Crystal & Symmetry & Case & Method & Remark & Result \\
\hline
gallium trichloride & P$\bar{3}$1m & - & r²SCAN+rVV10 & - & shear modulus of elasticity 11 GPa; modulus of elasticity in tension 27 GPa \\
Al$_{4}$Co$_{3}$Mn & R$\bar{3}$m & - & r²SCAN & - & shear modulus of elasticity 92 GPa; modulus of elasticity in tension 230 GPa \\
Hf$_{15}$Bi$_{6}$CsN$_{12}$ & P$\bar{3}$1m & - & PBEsol & - & E$_{form}$ -1.37 eV per atom \\
Be4PoTe3 & Pmn21 & interstitial H & r²SCAN+rVV10, against HSE06's band edges & - & ionization energy of the deepest defect level, measured from the nearer band edge 0.49 eV; position of the defect's donor level below E$_{CBM}$ 2.15 eV; acceptor ionisation energy (E$_{A}$ − E$_{V}$) 0.49 eV; defect formation energy of interstitial hydrogen in the +1 charge state for E$_{F}$ at the top of the valence band 1.67 eV \\
IrMnTe$_{4}$ & P2/m & - & r²SCAN & the magnetic order is undecided & highest magnetic moment on any atom 4.03 μ_B; μ$_{0M}$ 0.28 T; absolute spin polarisation at the Fermi level 9 %; magnetic energy difference ΔE = E$_{other}$ − E$_{FM}$ (lowest-energy other order) 1 meV per magnetic atom \\
Ta5MoTe4 & Cmmm & - & r²SCAN & - & phonon-limited resistivity at room temperature along the most conductive direction (r2SCAN) 35.52 μΩ·cm; maximum-to-minimum directional resistivity ratio from the r²SCAN functional 9.81; phonon-limited resistivity at 77 K from the Ziman formula (r2SCAN) 9.50 μΩ·cm; r2SCAN relative temperature coefficient of the electron-phonon resistivity, d(ln ρ)/dT, at room temperature 0.351 % per K; Drude relaxation time at room temperature (r2SCAN) 7.9 fs; r2SCAN plasma frequency 3.48 eV \\
TlInSb2 & I-42d & - & r²SCAN+rVV10 & - & ρ 6.53 g/cm3; E$_{hull}$ (compound itself excluded from the hull) 80 meV/atom; E$_{coh}$ per atom 2.66 eV per atom; DOS at the Fermi level 0.01 per eV per atom \\
PbBi$_{2}$TeO$_{14}$Se$_{2}$ & P$\bar{3}$1c & - & HSE06 & - & calculated band-gap energy 2.94 eV \\
Nb$_{4}$Sr$_{2}$O$_{7}$ & I4/mmm & - & r²SCAN & - & ρ 6.11 g/cm3; E$_{hull}$ (compound itself excluded from the hull) 57 meV/atom; E$_{coh}$ per atom 6.48 eV per atom; DOS at the Fermi level 0.26 per eV per atom \\
MnVP & P$\bar{6}$2m & - & r²SCAN+rVV10 & - & shear modulus of elasticity 117 GPa; modulus of elasticity in tension 286 GPa \\
Co$_{21}$Ge$_{2}$C$_{6}$ & Fm$\bar{3}$m & - & PBEsol & - & magnetic moment 0.56 μ_B/atom \\
Cd15PbGe8Si8P32 & P-4 & (101) surface & r²SCAN & - & surface energy σ 0.72 J m-2 \\